Calculated properties

We ran HSE06 on r2SCAN geometries on a Zn atom (neighbours O at 1.94, 1.99, 2.01 and 2.02 Å; nearest metal Zn at 2.92 Å; 2.48 Å from the defect) at interstitial H (charge 0; as H on metal; nearest metals Zn at 1.8 Å, Zn at 1.8 Å, Zn at 2.5 Å, Zn at 2.6 Å and Ga at 2.8 Å) in low-density a-InGaZnO<sub>4</sub> model with ρ = 5.53 g·cm⁻³ (remark: a learned potential made the glass; the structure isn't a minimum in HSE06; this form is never the stable one in HSE06) and found that its net s spin on the atom (in its PAW sphere) is -0.002 electrons, its net p spin on the atom (in its PAW sphere) is -0.002 electrons and its net d spin on the atom (in its PAW sphere) is 0.003 electrons.